r2SCAN+rVV10 run on vacant oxygen site near the boundary between (001)-oriented SnO and its amorphous Al2O3 overlayer, 3-coordinated site (all Al) in amorphous Al2O3, 2.6 Å away from interface 2 (remark: one site in one model; shallow levels aren't counted) finished: lowest-energy charge state over the entire SnO bandgap = 0.00 e
rev-vdW-DF2//r2SCAN+rVV10 run on RuAl(110) with a terrace F coverage of 1.0 nm⁻², etch step *RuF2 + *F → RuF3(g) (the Ru is an adatom, and takes F from the terrace), in-plane supercell area: 1.00 nm2 (remark: not checked against measurements; a structure isn't fully relaxed; its electronic state is in doubt; r2SCAN+rVV10's magnetism here may be an artefact; the open-shell product is less sure) finished: ΔE to the separated products = 5.43 eV, ΔE_des of the gaseous product = 4.62 eV, ΔE_des of the volatile product from its most stable adsorbed configuration located = 5.32 eV
rev-vdW-DF2 run on decomposition of SiH3N(CH3)2* to N(CH3)2* + SiH3* on Cp-covered Ni/Si-terminated NiSi(111) at 1.9 Cp/nm², periodic surface cell of 1.54 square nanometres (remark: this method missed its lab check on clean surfaces' barriers; a lower path, on which other bonds change too, may exist; any barrier to entering the layer is left out) finished: saddle-point energy with respect to the gaseous reactant = -0.34 eV
HSE06 on r2SCAN+rVV10 geometries run on Sc-doped m-Hf0.25Zr0.75O2 (P21/c), 12.5 cat% Sc, with 3.12% compensating O vacancies, fully relaxed, single Zr21Hf7Sc4O62 SQS (remark: not checked against measurements) finished: calculated VBM–CBM gap (counting any defect levels) = 5.01 eV
PBEsol on r2SCAN+rVV10 geometries run on isolated slab with 6 metal-atom layers built from bulk ferroelectric Pca21 ZrO2 in the (111) orientation, polar direction c, 1×2 lateral cell, positive face capped with 2 OH⁻ and negative face with 2 H⁺, 2 Al atoms on the Zr sublattice and 1 vacant O site per 92 Å² cell, dopants confined to the outermost cation layer of the negative-polarity face (remark: not checked against measurements; includes a lasting rearrangement of the host) finished: solution energy relative to corundum and monoclinic ZrO2 = 0.514 eV per Al
DD-PBE0 on HSE06 geometries run on GaAs (gallium arsenide), vacancy on the As sublattice adjacent to a substitutional Si impurity at the As site, charge +1, spin 1/2, about Cs symmetry, nucleus: Ga with 3 As at 2.40 Å, 4.34 Å from the atom with the most spin, mean of 2 alike (remark: this charge is never the stable one) finished: spin-up minus spin-down electron count in the atom's Voronoi cell = 0.089 electrons
LDA on r2SCAN+rVV10 geometries run on a free-standing (001) film of 6 cation layers cut from polar orthorhombic (Pca21) Hf0.5Zr0.5O2, polar axis c, Hf and Zr in alternate planes, with 1 × (NH2⁻ added on the positive face and H⁺ added on the negative face) per 26 Å² cell (remark: not checked against measurements; rough, as the bare film leaves this phase) finished: ΔE per surface charge pair added by NH3 uptake, vs. the bare slab (negative if favorable) = -0.845 eV
HSE06 on r2SCAN geometries run on amorphous Ga2O3, Ga atom (bonded to 6 O at 1.92 to 2.12 Å), pristine, quenched model 7 (remark: such values missed their lab check; a learned potential made the glass) finished: ⁷¹Ga C_Q = -18.2 MHz
TASK run on an O vacancy with added NH near the interface of amorphous SiO2 on amorphous InGaZnO4 (model 2), 1.3 Å into the amorphous InGaZnO4 from interface 2 (remark: one site in one model; the passivant doesn't stay bonded at the defect; the defect moves or rebonds away from this site; includes a wider rearrangement of the stack; an unsure charge correction; the same calculation in HSE06 missed its lab check) finished: Et − Ev (+5/0), a-InGaZnO4 = 1.10 eV
transition-state theory with Eckart tunneling on PBE0-D3(BJ)//ωB97X-D3(BJ) run on reaction of MoO(OH)Cl3 with H2O to form MoO(OH)2Cl2 and HCl in the gas phase (remark: the same calculation in ωB97M-V missed its lab check on rates) finished: log10 of the high-pressure-limit rate constant (cm³ molecule⁻¹ s⁻¹) at 100 °C = -14.3, log10 of the high-pressure-limit rate constant (cm³ molecule⁻¹ s⁻¹) at 200 °C = -14.3, log10 of the high-pressure-limit rate constant (cm³ molecule⁻¹ s⁻¹) at 300 °C = -14.2, log10 of the high-pressure-limit rate constant (cm³ molecule⁻¹ s⁻¹) at 400 °C = -14.1
RPBE//rev-vdW-DF2 run on decomposition of SiH2I2* to SiH2I* + I* on Co/Si-terminated CoSi(100) preloaded with 1.9 (EtCp)/nm², periodic surface cell of 1.56 square nanometres (remark: not checked against measurements; it may split as it lands) finished: reaction energy for separately adsorbed reactants and products = -0.58 eV
DFT (PBEsol) run on TiSi (space group Pnma), antisite disorder, long-range order parameter 0.90, where 1 is ordered and 0 random, begun with parallel moments (remark: relaxed without spin) finished: typical nearest-neighbor distance d(Si–Si) = 2.39 Å, typical separation of Si from its nearest Ti neighbour = 2.54 Å, typical nearest-neighbor distance d(Ti–Ti) = 3.10 Å